Simulation summary

PET-MAD-S 1.6+D3(BJ) (machine-learned potential) predicts that FrCsPtH₂ (space group #107) (3 + 3 superlattice) has a cell volume per atom of 26 Å³/atom.
hybrid DFT (HSE06) gives Hf₂ZnN (space group #63) a near-Fermi-level density of states (DOS, window half-width ≈ 0.4 eV) of 0.303 states/eV per atom.